Computed values

| Formula | Symmetry | Case | Functional | Remark | Average mass-only phonon-defect scattering rate at 2 THz [ns⁻¹] | Average mass-only phonon-defect scattering rate at 3 THz [ns⁻¹] | Average mass-only phonon-defect scattering rate at 4 THz [ns⁻¹] | Average mass-only phonon-defect scattering rate at 6 THz [ns⁻¹] | Average mass-only phonon-defect scattering rate at 8 THz [ns⁻¹] | Average mass-only phonon-defect scattering rate at 12 THz [ns⁻¹] |
|---|---|---|---|---|---|---|---|---|---|---|
| 4H-silicon carbide | P63mc | hafnium atom occupying a carbon lattice site (Hf_C), 4H polytype, hexagonal C site, charge state +2, Hf relaxed off-center, resembling a vacancy-interstitial pair, free-carrier scattering neglected, defect concentration 1×10²⁰ cm⁻³ | PBEsol (partly with r²SCAN force constants) + T-matrix and Boltzmann transport | the same calculation in r2SCAN missed its lab check on dopants that give free carriers; from a small supercell, whose images affect the defect strongly | 4.8 | 64 | 730 | 110 | 62 | 88 |